DFT results

crystal	space group	case	theory	remark	result	measured
Ge11Si4C	Pm	neutral Si vacancy (site 1 of 4), 32-atom cell, from the pure elements	DFT-PBEsol	doubtful: it includes the strain energy of another functional's geometry	E_f 1.94 eV	-
CdAlGaSe4	I-4	-	PET-OMAD-S+D3(BJ) (machine-learned potential)	-	volume per atom 24.0 Å³/atom	-
orthorhombic AlRhCo2	Pmmm	-	DFT-PBEsol	-	volume per atom 11.8 Å³/atom	-
KYF4	R-3m	(11-20) surface, 8.1 Å film	DFT-PBEsol	-	electron affinity χ 1.13 eV	-
spinel MgRh2O4	-	V_O^× center, 28 atoms/cell	DFT-r2SCAN	-	average outward displacement of the defect's nearest neighbors -0.083 Å; maximum host-atom displacement 0.103 Å	-
NbMo	Cmmm	neutral Nb-on-Mo antisite, under -1.5% of biaxial strain in the (100) plane, 32-atom cell	optB88-vdW	-	density of states within about 0.4 eV of the Fermi energy 0.675 states/eV per atom	-
tetragonal TaNbC2	P4/mmm	(110) facet, 6.7 Å slab	DFT-PBE	-	density of states within about 0.2 eV of the Fermi energy 0.380 states/eV per atom	-
tetragonal Ni3Fe	I4/mmm	-	LDA (VWN)	-	density of states within about 0.4 eV of the Fermi energy 1.061 states/eV per atom; spin polarization around the Fermi energy -51.84 %; maximum spin magnetic moment on a single atom 2.761 Bohr magnetons	Ni3Fe (Cu3Au type (L1_2), Pm-3m): ordered moment 2.97 μB (for Fe, 298 K, neutron diffraction and magnetization)
tetragonal SnGeSi6	P-42m	Si_Ge^× center, 32 atoms/cell	DFT-HSE06	-	calculated max. energy gap near EF 0.703 eV; calculated energy separation between the highest filled and lowest empty states 0.703 eV	-
HfSnS4	P-3m1	Fe substituting for Hf, 1 in 4	r2SCAN+rVV10	-	total magnetization of the cell 2 Bohr magnetons; maximum spin magnetic moment on a single atom 2.163 Bohr magnetons	-
corundum-type In2O3	R-3c	(0001) surface, 7.2 Å film	DFT-HSE06	-	electron affinity χ 4.73 eV	In2O3 (Ia-3): electron affinity 4.5 eV
W4SeS7	R3m	sheet, 2 layers	PET-MAD-S 1.6+D3(BJ) (machine-learned potential)	-	energy of cleavage 0.51 J/m²	-